Calculated properties

formula & space group & functional & remark & a-axis phonon-limited resistivity at 673 K [uOhm cm] & b-axis phonon-limited resistivity at 673 K [uOhm cm] & phonon-limited electrical resistivity along c at 673 K [uOhm cm] & direction-averaged phonon-limited resistivity at 673 K [uOhm cm] \\
\hline
LuAlSi & Cmcm & PBEsol + Boltzmann transport & the same calculation in r2SCAN missed its lab check & 27.9 & 64.5 & 35.4 & 37.7 \\